First-principles data

compound & space group & theory & remark & formation energy [eV/atom] & lab value \\
\hline
Y$_{2}$Cu$_{3}$Zn & Cm, No. 8 & r2SCAN+SOC & - & -0.30 & - \\
kesterite-type Cu$_{2}$ZnGeSe$_{4}$ & - & HSE06 & - & -0.50 & - \\
Sc$_{2}$InC & R3m, No. 160 & LDA & doubtful: it includes the strain energy of another functional's geometry & -0.58 & - \\
SrHfO$_{3}$ & R-3, No. 148 & SevenNet-l3i5 (machine-learned potential) & - & -3.34 & SrHfO3 (monoclinic): formation enthalpy = -1783.6 kJ/mol (298 K) \\
Ag$_{2}$SbAlTe$_{4}$ & I-4, No. 82 & HSE06 & - & -0.23 & - \\
tetragonal LaNbO$_{4}$ & - & SevenNet-l3i5+D3(BJ) (machine-learned potential) & - & -3.13 & - \\
MgTaIr2 & Pmmm & LDA & - & -0.52 & - \\
Rb2YScS4 & P2/m & mBEEF & - & -2.04 & - \\
ZrNi$_{2}$Cd$_{3}$ & P6/mmm, No. 191 & r2SCAN & - & 0.09 & - \\
Rh$_{2}$ZnGe & Fm-3m, No. 225 & SOGGA & - & -0.55 & - \\
LaK$_2$RbBr$_6$ & R3, #146 & PBEsol & - & -1.98 & - \\
In$_{2}$SnTe$_{2}$S$_{3}$ & P1, No. 1 & PET-OMAD-S (machine-learned potential) & - & -0.27 & - \\
Zr$_{4}$Te$_{3}$Se$_{5}$ & Cm, No. 8 & optB88-vdW & doubtful: it includes the strain energy of another functional's geometry & -1.21 & - \\
Rb$_{2}$AuCuTe$_{2}$ & P-6m2, No. 187 & LDA & doubtful: it includes the strain energy of another functional's geometry & -0.57 & - \\
Ta$_{3}$NbRe$_{2}$ & P4/mmm, No. 123 & r2SCAN+rVV10 & - & -0.36 & - \\
GeAs$_{2}$S$_{2}$Te$_{2}$ & R3m, No. 160 & rVV10 & - & -0.10 & - \\
YLaIrZn & F-43m, No. 216 & r2SCAN-L & - & -0.58 & - \\
Ag$_{2}$SO$_{2}$ & Fdd2, No. 43 & PBEsol & - & 0.09 & - \\
Ba2SiS4 & P21/m & AM05 & doubtful: it includes the strain energy of another functional's geometry & -1.61 & - \\
VMo$_{3}$ & Fm-3m, No. 225 & MS0 & - & -0.12 & - \\
CuAu$_{2}$AgIn & P3m1, No. 156 & r2SCAN & - & -0.03 & - \\
WNi$_{3}$Zn$_{2}$ & P4/mmm, No. 123 & HSE06 & - & -0.10 & - \\
Cs2K3LiF6 & C2 & PET-MAD-S 1.6 (machine-learned potential) & - & -2.89 & - \\
PtTeCl$_{2}$ & P-1, No. 2 & r2SCAN+rVV10 & - & -0.64 & - \\